1. hydroxylated monoclinic HfO2(-111), with 2.3 terminal OH and 2.3 bridging OH per nm², surface Hf atom (bonded to 6 O, and to Cl of the adsorbate; 1.5 Å below the adsorbate-free surface's top heavy atom) beside intact adsorbed SiH3Cl, coverage 0.76 per nm²: PBEsol ΔSCF on r2SCAN+rVV10 geometries (remark: its lab check passed, but had no case like this; partly dissociated, with a bond stretched by over 18%; at best metastable, as a reacted form is lower; less sure for a transition metal in a compound) Hf 4f7/2 relative binding energy (substrate line set to zero) 0.20 eV